DFT results

SiO₂ (P4₁2₁2), low-cristobalite structure, pulled along [100], all other stress components zero
functional: RPBE
tensile stress (true) at 6.9% extension: 5.62 GPa
tensile stress (true) at 7.5% extension: 6.61 GPa
tensile stress (true) at 10% extension: 10.2 GPa
tensile stress (true) at 12.5% extension: 13.9 GPa
tensile stress (true) at 15% extension: 17.5 GPa
tensile stress (true) at 17.5% extension: 21.2 GPa